crystal	symmetry	case	theory	remark	effective mass of electrons [m0]	experimental value
YSc3In2N6	Amm2	-1.2% biaxial strain in the (001) plane	vdW-DF-cx	doubtful	0.37	-
low quartz (SiO₂)	-	[0001]–[112̄0] shear strain: +3%	vdW-DF-C09	-	1.38	SiO2 (amorphous): electron mass = 0.5 m_e (film, tunnelling effective mass, thermally grown thin oxide, Fowler-Nordheim tunnelling)
ordered Mg₀.₂₅Cd₀.₇₅Te	I4̄2m, #121	-0.75% biaxial strain parallel to (110)	hybrid DFT (HSE06)	-	0.13	-
TiSiC₂	P6₃mc, #186	-	DFT (LDA)	-	0.34	-